DFT results

Formula; Symmetry; Case; Functional; Remark; Result
Re-Co compound Re₃Co₅; Pmm2, no. 25; biaxially strained by +2.4% in the (010) plane; PBEsol; -; "lattice constant a 2.671 Å; lattice constant b 4.061 Å; lattice constant c 9.125 Å; density 14.31 g/cm³; mean distance to the nearest neighbour 2.515 Å; shortest distance from Re to its first shell of neighbours 2.508 Å"
cubic perovskite LiO₃W; Pm-3m, no. 221; -; LAK; doubtful; density of states within about 0.2 eV of the Fermi level 0.198 states/eV per atom